Computed values

Crystal; Case; Functional; Result
the intermediate in the aqueous oxidation of the Ga-P bond of Ga(OH)2(H2O)-PH2 (a cluster model of GaP) by Br2; "3 further explicit waters, etchant at 1 mol/L, multistep oxidation; at this point: with the bond whole and no new group other than water on the metal after the oxidant has split"; ωB97M-V/SMD//B3LYP-D4; "Wiberg bond order (WBO) of the gallium–phosphorus bond to the leaving group 0.30; net atomic charge of the gallium centre from intrinsic atomic orbitals 1.23 e; intrinsic atomic orbital (IAO) charge of the departing phosphorus 0.34 e"
TS1 for Ga–P cleavage by H3PO4 in the GaP cluster model Ga(OH)2(H2O)-PH2 in aqueous solution; "4 further explicit waters, etchant at 1 mol/L, a path on which the metal first binds the new group; at this point: Ga-O forms"; ωB97M-V/SMD//B3LYP-D4; "Wiberg bond order (WBO) of the gallium–phosphorus bond to the leaving group 0.98; net atomic charge of the gallium centre from intrinsic atomic orbitals 1.08 e; intrinsic atomic orbital (IAO) charge of the departing phosphorus -0.18 e; Ga-O Wiberg bond order (forming bond) 0.16"
the intermediate in the aqueous cleavage of the Ga-P bond of Ga(OH)2(H2O)-PH2 (a cluster model of GaP) by water; "6 further explicit waters, in pure water, hydrolysis; at this point: with the bond whole and no new group other than water on the metal"; ωB97M-V/SMD//B3LYP-D4; "Wiberg bond order (WBO) of the gallium–phosphorus bond to the leaving group 0.40; intrinsic atomic orbital (IAO) charge of the departing phosphorus 0.21 e"